Task: estimate the SG4 result for ZrTa3Si3Ge (Pm).
Answer: energy of formation -0.58 eV per atom

Q: What does AM05 give for SnGe13Si2 (P3m1) (remark: doubtful: it includes the strain energy of another functional's geometry)?
A: The energy of formation is 0.04 eV per atom.

Task: estimate the optB88-vdW result for TiMn2P2 (I4/mmm) (remark: doubtful: it includes the strain energy of another functional's geometry).
Answer: energy of formation -0.64 eV per atom

Q: What does DFT (LDA) give for TiTaNb (P3m1) (remark: doubtful: it includes the strain energy of another functional's geometry)?
A: The energy of formation is 0.02 eV per atom.

Q: What does DFT-PBEsol give for TiGeO4 (I-4m2)?
A: The energy of formation is -2.43 eV per atom.

Task: estimate the DFT (r2SCAN) result for SrB2PbO6 (R-3).
Answer: energy of formation -2.37 eV per atom

Task: estimate the DFT (LDA) result for TiSn2S3Se3 (R3) (remark: doubtful: it includes the strain energy of another functional's geometry).
Answer: energy of formation -0.63 eV per atom

Q: What does DFT-PBEsol give for Mg2Si2SbPAs2 (C2)?
A: The energy of formation is -0.24 eV per atom.

Q: What does DFT (LDA) give for MgMo5Se8 (F-43m)?
A: The energy of formation is -0.31 eV per atom.

Task: estimate the DFT (LDA) result for Zr3CN2 (P6_3/mmc) (remark: doubtful: it includes the strain energy of another functional's geometry).
Answer: energy of formation -1.71 eV per atom

Task: estimate the RPA@r2SCAN result for V2MoTiN4 (P-6m2).
Answer: energy of formation -1.00 eV per atom

Task: estimate the vdW-DF3-opt1 result for Hg2Mg3Te5 (R3m) (remark: doubtful: it includes the strain energy of another functional's geometry).
Answer: energy of formation -0.55 eV per atom

Task: estimate the MACE-MPA-0 (machine-learned potential) result for Zn2As2O7 (P-1).
Answer: energy of formation -1.45 eV per atom

Task: estimate the DFT (r2SCAN) result for BaCaSeTe (R3m).
Answer: energy of formation -2.14 eV per atom

Task: estimate the WC result for InGaAlSb3 (Cm) (remark: doubtful: it includes the strain energy of another functional's geometry).
Answer: energy of formation -0.11 eV per atom

Task: estimate the MACE-MPA-0 (machine-learned potential) result for Si2Ge3C (P3m1).
Answer: energy of formation 0.34 eV per atom

Q: What does OFR2 give for MgScNO (Pbcm)?
A: The energy of formation is -2.35 eV per atom.

Task: estimate the HSE06+D3(BJ) result for C5H4N2O3Te2 (P-1).
Answer: energy of formation -0.23 eV per atom

Task: estimate the PET-OMat-S (machine-learned potential) result for YUBi2 (P4/mmm).
Answer: energy of formation -0.34 eV per atom

Q: What does vdW-DF-C09 give for RuAgPtNiAl4 (Pmmm) (remark: doubtful: it includes the strain energy of another functional's geometry)?
A: The energy of formation is -0.61 eV per atom.

Q: What does DFT (r2SCAN) give for Hg2Zn3S3Te2 (R3m)?
A: The energy of formation is -0.49 eV per atom.

Q: What does SevenNet-l3i5 (machine-learned potential) give for GdOCl (P4/nmm)?
A: The energy of formation is -3.07 eV per atom.
As measured, it has a formation enthalpy of -983.7 kJ/mol (tetragonal, 298 K).

Q: What does PET-OMat-S (machine-learned potential) give for HfTiW2C3 (Cm)?
A: The energy of formation is -0.54 eV per atom.

Task: estimate the DFT (r2SCAN) result for Cr5Au3 (P4/mmm) (remark: doubtful: it relaxed to a cell whose proportions differ from the given one's by over 8%).
Answer: energy of formation 0.06 eV per atom